Computed values

We ran GGA-PBEsol on MoGeSi(0 1 0) (P21/m) (t_film = 6.8 Å) (remark: doubtful: it includes the strain energy of another functional's geometry) and found that its surface energy is 2.23 J/m^2.